First-principles data

amorphous Si<sub>3</sub>N<sub>4</sub> (NH<sub>2</sub>: 4.3 nm⁻², NH: 4.3 nm⁻²), Cl atom (bonded to Si; accepting an H bond from N; Cl-Si 2.21 Å) of intact adsorbed SiHCl3, coverage 0.86 per nm²; r2SCAN ΔSCF on r2SCAN+rVV10 geometries (remark: its lab check passed, but had no case like this; one small patch, and a learned potential made the glass; the surface is metastable, as it has a lower form); core-level Cl 2p3/2 binding energy (from the vacuum level of the adsorbate-free surface, calibrated to one measured line): 202.76 eV